Computed values

* the gas-phase reaction Zn(iPr)2 → ZnH(iPr) + propene: transition-state theory on PBE0-D3(BJ) (remark: not checked against measurements) log10(k∞/s⁻¹) at 200 °C -7.0, log10(k∞/s⁻¹) at 300 °C -3.4, log10(k∞/s⁻¹) at 400 °C -0.9
* the gas-phase reaction PH2Me → PH + CH4: transition-state theory on ωB97M(2)//PBE0-D3(BJ) (remark: not checked against measurements; the program warned about an electronic state; the products need a change of spin) log10(k∞/s⁻¹) at 200 °C -15.0, log10(k∞/s⁻¹) at 300 °C -9.9, log10(k∞/s⁻¹) at 400 °C -6.3
* gas-phase reaction AsH2(tBu) → AsH + isobutane: transition-state theory on PBE0-D3(BJ) (remark: not checked against measurements; the products need a change of spin) log10(k∞/s⁻¹) at 200 °C -8.6, log10(k∞/s⁻¹) at 300 °C -4.8, log10(k∞/s⁻¹) at 400 °C -2.1
* gas-phase reaction Hf(NHtBu)(OMe)3 → Hf(NH2)(OMe)3 + Me2C=CH2: transition-state theory on CCSD(T)//PBE0-D3(BJ) (remark: not checked against measurements) log10(k∞/s⁻¹) at 200 °C -19.0, log10(k∞/s⁻¹) at 300 °C -13.3, log10(k∞/s⁻¹) at 400 °C -9.3
* gas-phase reaction ZnCl(NMe2) → ZnHCl + MeN=CH2: transition-state theory on PBE0-D3(BJ) (remark: not checked against measurements) log10(k∞/s⁻¹) at 200 °C -6.6, log10(k∞/s⁻¹) at 300 °C -3.0, log10(k∞/s⁻¹) at 400 °C -0.5
* gas-phase reaction TiCpH(OMe)2 → TiCp(OMe) + MeOH: transition-state theory on PBE0-D3(BJ) (remark: not checked against measurements; the saddle lies below the separated products; the products need a change of spin) log10(k∞/s⁻¹) at 200 °C -9.9, log10(k∞/s⁻¹) at 300 °C -5.7, log10(k∞/s⁻¹) at 400 °C -2.7
* gas-phase reaction SnMe3(NiPr2) → SnMe3(NHiPr) + propene: transition-state theory on PBE0-D3(BJ) (remark: not checked against measurements) log10(k∞/s⁻¹) at 200 °C -14.3, log10(k∞/s⁻¹) at 300 °C -9.5, log10(k∞/s⁻¹) at 400 °C -6.1
* gas-phase reaction Mo(NtBu)2(OtBu)2 → Mo(NtBu)2(OH)(OtBu) + Me2C=CH2: transition-state theory on ωB97M(2)//ωB97M-V (remark: not checked against measurements) log10(k∞/s⁻¹) at 200 °C -11.7, log10(k∞/s⁻¹) at 300 °C -7.1, log10(k∞/s⁻¹) at 400 °C -3.9
* the gas-phase reaction TiCl3(OtBu) → TiCl3(OH) + Me2C=CH2: transition-state theory on PBE0-D3(BJ) (remark: not checked against measurements) log10(k∞/s⁻¹) at 200 °C -4.5, log10(k∞/s⁻¹) at 300 °C -1.3, log10(k∞/s⁻¹) at 400 °C 1.0
* gas-phase reaction MoHCl3(PMe3)2 → MoCl2(PMe3)2 + HCl: transition-state theory on r2SCAN-D4//PBE0-D3(BJ) (remark: not checked against measurements; the products need a change of spin) log10(k∞/s⁻¹) at 200 °C -7.5, log10(k∞/s⁻¹) at 300 °C -3.8, log10(k∞/s⁻¹) at 400 °C -1.2
* gas-phase reaction CdH2 → Cd + H2: transition-state theory on r2SCAN-D4//ωB97M-V (remark: not checked against measurements) log10(k∞/s⁻¹) at 200 °C -16.7, log10(k∞/s⁻¹) at 300 °C -11.2, log10(k∞/s⁻¹) at 400 °C -7.3
* gas-phase reaction Li(OEt) → LiH + MeCHO: transition-state theory on r2SCAN-D4//PBE0-D3(BJ) (remark: not checked against measurements; the saddle lies below the separated products) log10(k∞/s⁻¹) at 200 °C -5.4, log10(k∞/s⁻¹) at 300 °C -1.4, log10(k∞/s⁻¹) at 400 °C 1.4
* the gas-phase reaction AsH2(NEtMe) → AsH + HNEtMe: transition-state theory on PBE0-D3(BJ) (remark: not checked against measurements; the products need a change of spin) log10(k∞/s⁻¹) at 200 °C -5.4, log10(k∞/s⁻¹) at 300 °C -2.1, log10(k∞/s⁻¹) at 400 °C 0.2
* gas-phase reaction GeMe3(NHEt) → GeMe3(NH2) + C2H4: transition-state theory on ωB97M(2)//PBE0-D3(BJ) (remark: not checked against measurements) log10(k∞/s⁻¹) at 200 °C -17.0, log10(k∞/s⁻¹) at 300 °C -11.7, log10(k∞/s⁻¹) at 400 °C -8.0
* gas-phase reaction AsH2(NiPr2) → AsH3 + iPrN=CMe2: transition-state theory on ωB97M-V//PBE0-D3(BJ) (remark: not checked against measurements; unsure, as CCSD(T) disagrees) log10(k∞/s⁻¹) at 200 °C -16.0, log10(k∞/s⁻¹) at 300 °C -10.8, log10(k∞/s⁻¹) at 400 °C -7.2
* gas-phase reaction SbH2(OMe) → SbH3 + HCHO: transition-state theory on ωB97M(2)//PBE0-D3(BJ) (remark: not checked against measurements) log10(k∞/s⁻¹) at 200 °C -14.2, log10(k∞/s⁻¹) at 300 °C -9.4, log10(k∞/s⁻¹) at 400 °C -6.0
* gas-phase reaction Ti(iPr)4 → TiH(iPr)3 + propene: transition-state theory on CCSD(T)//PBE0-D3(BJ) (remark: not checked against measurements; the saddle lies below the separated products) log10(k∞/s⁻¹) at 200 °C 0.0, log10(k∞/s⁻¹) at 300 °C 2.3, log10(k∞/s⁻¹) at 400 °C 3.9
* the gas-phase reaction Te(NHMe)2 → TeH(NHMe) + HN=CH2: transition-state theory on r2SCAN-D4//PBE0-D3(BJ) (remark: not checked against measurements) log10(k∞/s⁻¹) at 200 °C -5.5, log10(k∞/s⁻¹) at 300 °C -2.2, log10(k∞/s⁻¹) at 400 °C 0.1
* gas-phase reaction Mg(nPr)2 → MgH(nPr) + propene: transition-state theory on ωB97M-V//PBE0-D3(BJ) (remark: not checked against measurements) log10(k∞/s⁻¹) at 200 °C -1.5, log10(k∞/s⁻¹) at 300 °C 1.1, log10(k∞/s⁻¹) at 400 °C 3.0
* the gas-phase reaction Te(OtBu)2 → Te(OH)(OtBu) + Me2C=CH2: transition-state theory on r2SCAN-D4//PBE0-D3(BJ) (remark: not checked against measurements) log10(k∞/s⁻¹) at 200 °C -6.6, log10(k∞/s⁻¹) at 300 °C -2.9, log10(k∞/s⁻¹) at 400 °C -0.4
* the gas-phase reaction CuEt → CuH + C2H4: transition-state theory on r2SCAN-D4//PBE0-D3(BJ) (remark: not checked against measurements) log10(k∞/s⁻¹) at 200 °C -6.0, log10(k∞/s⁻¹) at 300 °C -2.7, log10(k∞/s⁻¹) at 400 °C -0.4
* gas-phase reaction TeH(iPr) → TeH2 + propene: transition-state theory on PBE0-D3(BJ) (remark: not checked against measurements) log10(k∞/s⁻¹) at 200 °C -6.7, log10(k∞/s⁻¹) at 300 °C -3.0, log10(k∞/s⁻¹) at 400 °C -0.4
* the gas-phase reaction BH2(NMe2) → BH3 + MeN=CH2: transition-state theory on ωB97M-V (remark: not checked against measurements; the saddle lies below the separated products) log10(k∞/s⁻¹) at 200 °C -11.9, log10(k∞/s⁻¹) at 300 °C -7.4, log10(k∞/s⁻¹) at 400 °C -4.2
* gas-phase reaction BH2(OEt) → BH + EtOH: transition-state theory on ωB97M-V//PBE0-D3(BJ) (remark: not checked against measurements; the saddle lies below the separated products) log10(k∞/s⁻¹) at 200 °C -37.7, log10(k∞/s⁻¹) at 300 °C -28.1, log10(k∞/s⁻¹) at 400 °C -21.7
* the gas-phase reaction PH2(iPr) → PH3 + propene: transition-state theory on ωB97M-V//PBE0-D3(BJ) (remark: not checked against measurements) log10(k∞/s⁻¹) at 200 °C -19.2, log10(k∞/s⁻¹) at 300 °C -13.5, log10(k∞/s⁻¹) at 400 °C -9.4
* gas-phase reaction BMe2(iPr) → BHMe2 + propene: transition-state theory on ωB97M(2)//PBE0-D3(BJ) (remark: not checked against measurements) log10(k∞/s⁻¹) at 200 °C -3.4, log10(k∞/s⁻¹) at 300 °C -0.7, log10(k∞/s⁻¹) at 400 °C 1.3
* gas-phase reaction Hf(nBu)Cl3 → HfHCl3 + C4H8, C4H8: 1-butene: transition-state theory on ωB97M(2)//PBE0-D3(BJ) (remark: not checked against measurements; the saddle lies below the separated products) log10(k∞/s⁻¹) at 200 °C -0.3, log10(k∞/s⁻¹) at 300 °C 2.0, log10(k∞/s⁻¹) at 400 °C 3.7
* gas-phase reaction As(vinyl)3 → AsH(vinyl)2 + C2H2: transition-state theory on CCSD(T)//PBE0-D3(BJ) (remark: not checked against measurements) log10(k∞/s⁻¹) at 200 °C -25.7, log10(k∞/s⁻¹) at 300 °C -18.9, log10(k∞/s⁻¹) at 400 °C -14.2
* gas-phase reaction SnCl3(StBu) → SnCl3(SH) + Me2C=CH2: transition-state theory on CCSD(T)//PBE0-D3(BJ) (remark: not checked against measurements) log10(k∞/s⁻¹) at 200 °C -7.1, log10(k∞/s⁻¹) at 300 °C -3.4, log10(k∞/s⁻¹) at 400 °C -0.8
* the gas-phase reaction Si(NHEt)(OMe)3 → Si(NH2)(OMe)3 + C2H4: transition-state theory on PBE0-D3(BJ) (remark: not checked against measurements) log10(k∞/s⁻¹) at 200 °C -19.5, log10(k∞/s⁻¹) at 300 °C -13.8, log10(k∞/s⁻¹) at 400 °C -9.7
* the gas-phase reaction AlCl2(NHEt) → AlCl2(NH2) + C2H4: transition-state theory on PBE0-D3(BJ) (remark: not checked against measurements) log10(k∞/s⁻¹) at 200 °C -20.8, log10(k∞/s⁻¹) at 300 °C -14.8, log10(k∞/s⁻¹) at 400 °C -10.5
* gas-phase reaction GeMe3(NHEt) → GeHMe3 + HN=CHMe: transition-state theory on r2SCAN-D4//PBE0-D3(BJ) (remark: not checked against measurements) log10(k∞/s⁻¹) at 200 °C -19.0, log10(k∞/s⁻¹) at 300 °C -13.4, log10(k∞/s⁻¹) at 400 °C -9.4